Simulation summary

Crystal & Space group & System & Method & Remark & Result \\
\hline
restructured a-SiO2 with F after adsorption of 0.7 HF molecules per nm² & - & 1.45 nm² slab cell & r²SCAN+rVV10 & a rebuilt layer, which a real surface needn't reach; from a provisional projection; one patch of a glass that a learned potential made & pre-modification mean ICOHP of the back bonds to Si that survive, at surface O that becomes bonded to 1 added H -9.07 eV; final-state average ICOHP of the unbroken back bonds to Si of surface O atoms having 1 added H neighbors -9.40 eV \\
β-Si3N4 & P63/m & S on N's site, on the N site with 3 Si neighbours at a mean 1.74 Å, net spin 1 μB at charge -2 and 0 μB at charge -3, in a metastable form at charge -3 & DD-r²SCAN & it has rearranged away from the named sites; one charge is never the lowest (negative U); such values missed their lab check & full width at half maximum of the emission band at 0 K for electron capture at charge -2 0.51 eV; spectral width of the emission at T = 0 K (h⁺ capture, initial q = -3) 0.57 eV \\
B6P & R-3m & - & RPBE//rev-vdW-DF2 & not checked against measurements & ΔfH at T = 298 K, harmonic, referenced to α-B + black P -0.292 eV atom⁻¹ \\
ZnO(0001) (wurtzite, hydroxylated, 5.6 bridging OH/nm²) & - & surface O atom (bonded to H and 2 Zn; accepting an H bond from O; 0.2 Å above the adsorbate-free surface's top heavy atom) beside the adsorbed product of the step O-H* + GaMe3 → O-GaMe2* + CH4, adsorbate coverage of 0.92 per nm² & r²SCAN+rVV10 & the slab has an unscreened polarization field; the product may have lower forms & O-H bond distance 0.96 Å; shortest O–Zn bond length 2.06 Å; longest O–Zn bond length 2.07 Å; H···acceptor distance of the hydrogen bond accepted from O 2.19 Å \\
TiI2 adsorbed on the N/Ti-terminated TiN(100) surface & - & - & RPBE//rev-vdW-DF2 & the same calculation in rev-vdW-DF2 missed its lab check & energy of formation from Ti(s), HI(g) and H2(g) -2.64 eV \\
Al & Fm-3m & in uniaxial strain normal to (110), lateral lattice held & PBEsol & past the first instability in r2SCAN & Cauchy stress at 18% tensile strain 9.91 GPa; Cauchy stress at 21% tensile strain 10.4 GPa; Cauchy stress at 24% tensile strain 10.7 GPa; Cauchy stress at 27% tensile strain 11.0 GPa; Cauchy stress at 30% tensile strain 11.2 GPa; Cauchy stress at 33% tensile strain 11.3 GPa \\
vitreous SnO2 & - & reaction Sn-O + HF → Sn-F + H-O of one molecule with one Sn-O bond, at one 1.97 Å bond picked for a low product, with the attacked Sn bonded to 5 O, and the leaving O to 2 Sn at an angle of 142° to the bond, before the molecule comes & r²SCAN+rVV10 & a learned potential made the glass & net Bader charge of the tin atom under attack 2.50 e; q_Bader(leaving O) -1.26 e \\
amorphous-phase InGaZnO4 & - & Zn atom (bonded to 4 O; 3.71 Å from the defect) at an O vacancy holding two H (charge +2; as one H on metal and a hydroxyl; the missing O was bonded to 2 In, 1 Ga and 1 Zn; nearest metals Ga at 2.0 Å, In at 2.2 Å, Zn at 2.5 Å, In at 2.5 Å and Zn at 3.2 Å) & LAK on r²SCAN geometries & such values missed their lab check; a learned potential made the glass; the sign means little, as η is near 1 & ⁶⁷Zn quadrupole coupling constant (C_Q) -21.9 MHz \\
AlN(0001), with NH2 on three in four of the top Al atoms and NH3 on the rest, after replacing 9.0 NH2 per nm² by Br & - & 1.00 nm² cell & rev-vdW-DF2//r²SCAN+rVV10 & a rebuilt layer, which a real surface needn't reach; the polar slab has an unscreened field & modification-induced vacuum level shift, measured against the potential deep inside the slab 2.40 eV \\
isolated system of one neutral neon atom and one neutral chlorine atom & - & lowest-energy state found, with respect to the isolated atoms & scalar-relativistic MP2 & not checked against measurements & interatomic potential at 0.125 Å 8773.7 eV; interatomic potential at 0.15 Å 6470.7 eV; interatomic potential at 0.2 Å 3814.2 eV; interatomic potential at 0.25 Å 2399.2 eV; interatomic potential at 0.3 Å 1594.7 eV; interatomic potential at 0.4 Å 819.7 eV \\
amorphous oxide of In and Zn in the atomic ratio 1:1 & - & Zn atom (bonded to 4 O at 1.93 to 2.01 Å) (the lower in coupling of 2 such), defect-free, melt-quenched sample 2 & HSE06 on r²SCAN geometries & such values missed their lab check; a learned potential made the glass & ⁶⁷Zn quadrupole coupling constant (C_Q) 13.0 MHz \\
gas-phase reaction IrCp(CO)(NH3) → IrCp(CO) + NH3 & - & - & ωB97M-V//PBE0-D3(BJ) & not checked against measurements; a ground state's spin is unsure & bond dissociation enthalpy, ΔH_298 145.9 kJ/mol; ΔG (298 K, 1 bar) 99 kJ/mol; ΔG (500 K, 1 bar) 67 kJ/mol; ΔG (700 K, 1 bar) 34 kJ/mol \\
extra Sb atom in organosilicate glass (SiCOH) with one methyl group to each Si & - & q = +2, EF = Eg/2 above the VBM, average of the lowest-energy sites of all cells & r2SCAN & not checked against measurements; the glass is a bond-switching model & formation energy with μ_Sb = E(bulk Sb) 5.96 eV; formation energy with μ_Sb set to the energy of an isolated Sb atom 3.42 eV \\
hydroxylated (0001) face of hexagonal La2O3 at an areal OH density of 10.0 nm⁻² & - & reaction OH* + aniline → NHPh* + H2O, cell footprint 1.20 nm², gas pressure set to 10 Pa & transition-state theory on rev-vdW-DF2//r²SCAN+rVV10 & not checked against measurements; the slab has a lower form; the surface has many forms, and lower ones may exist & Arrhenius-form activation energy for release of the gaseous product from the surface at 250 °C 1.22 eV; decadic logarithm of the rate constant for release of the gaseous product from the surface in s⁻¹ at 250 °C 5.1 \\
180° (110) domain wall of tetragonal BaTiO3 & - & -3% in-plane biaxial strain, polar axis out of plane & r²SCAN+rVV10 & - & mean bond distance around Ba atoms in the domain interior 2.831 Å; mean bond distance around Ti atoms in the domain interior 1.913 Å; mean Ba bond length at the domain wall 2.830 Å; mean Ti bond length at the domain wall 1.913 Å; average Ba bond length in the activated state for wall propagation 2.829 Å; average Ti bond length in the activated state for wall propagation 1.944 Å \\
short-circuited metal-insulator-metal stack of hexagonal wurtzite Al0.67Sc0.33N(0001) with NbO2-terminated SrNbO3(001) on both sides & - & 8 cation planes thick, ordered alloy with zigzag chains of the rarer cation, cubic perovskite SrNbO3 strained to fit the film, abrupt single-domain model, polarity named as it started, at the interface that the polarization points away from & r²SCAN+rVV10 & not checked against measurements; the film didn't stay uniform, so its phase and any polarization are only the starting ones & areal number density of film N to electrode Nb contacts 6.0 per nm²; smallest interatomic separation between film-side N and electrode-side Nb 2.00 Å; average N(film)–Nb(electrode) bond length 2.04 Å; areal number density of film Sc to electrode O contacts 2.4 per nm²; smallest interatomic separation between film-side Sc and electrode-side O 2.40 Å; average Sc(film)–O(electrode) bond length 2.40 Å \\